First-principles data

We ran rVV10 on IBr in Cmcm (remark: doubtful: it relaxed to a cell whose proportions differ from the given one's by over 8%) and found that its V/N is 37 A^3/atom.
We ran SevenNet-0 (machine-learned potential) on tetragonal Mg5InSi in P4/mmm and found that its V/N is 22 A^3/atom.
When tetragonal W5Cr in P4/mmm is calculated with r2SCAN meta-GGA, the V/N is 15 A^3/atom.
When monoclinic BaSr3Mg2As4 in Cm (uniaxial strain ∥ [001]: +0.75%) is calculated with DFT (PBEsol), the V/N is 29 A^3/atom.
When monoclinic Mg3Nb2O8 in C2/m is calculated with HISS, the V/N is 12 A^3/atom.
We ran r2SCAN meta-GGA on Zn5STe4 in I-4m2 and found that its V/N is 27 A^3/atom.
When RbF2 in I4/mmm (+3% uniaxial strain along [100]) is calculated with r2SCAN meta-GGA, the V/N is 19 A^3/atom.
When tetragonal YLuVAsO8 in I-4m2 is calculated with LDA+U, the V/N is 12 A^3/atom.
When orthorhombic Rb4HCl3 in Cmmm (6 GPa) is calculated with PET-MAD-S 1.6+D3(BJ) (machine-learned potential), the V/N is 27 A^3/atom.
When trigonal Zr6CO2 in P-31m is calculated with r2SCAN meta-GGA, the V/N is 16 A^3/atom.
We ran r2SCAN+rVV10 on trigonal Cd3Mn3Se4Te2 in P3m1 (remark: not the ground state) and found that its V/N is 29 A^3/atom.
We ran DFT (PBEsol) on tetragonal HfRuNiSi2 in I-4m2 and found that its V/N is 14 A^3/atom.